Computed values

Calculations on vanadium replacing tin in tetragonal rutile tin(IV) oxide (charge 0, spin 1/2, about D2h symmetry, nucleus: Sn with 6 O at 2.05 to 2.08 Å, 3.17 Å from the atom with the most spin, mean of 2 alike) with HSE (remark: the isotropic part lacks core polarization) yield an isotropic ¹¹⁹Sn hyperfine coupling a of -438 MHz and an axial ¹¹⁹Sn hyperfine coupling b (A∥ = a + 2b) of -7.56 MHz.